DFT results

Mn_Al substitution at the CSL Σ3 (112)[1-10] symmetric tilt boundary in Al3Sc with the L1_2 structure, most energetically favourable site, 1 impurity atom per 1.64 nm² / DFT (r2SCAN) / shortest Mn-Al distance from the solute 2.77 Å / shortest Mn-Sc distance from the solute 2.89 Å / net Bader charge of the Mn solute -0.06 e / Hirshfeld magnetic moment of the Mn solute 3.84 μB / atomic volume of the Mn solute (Voronoi) 18.4 Å³
Mn substituting for Al at the Σ5 (310)[001] symmetric tilt grain boundary in RuAl with the CsCl structure, most energetically favourable site, 1 impurity atom per 0.84 nm² / DFT (r2SCAN) / shortest Mn-Al distance from the solute 2.53 Å / shortest Mn-Ru distance from the solute 2.55 Å / net Bader charge of the Mn solute 0.52 e / Hirshfeld magnetic moment of the Mn solute 3.68 μB / atomic volume of the Mn solute (Voronoi) 15.5 Å³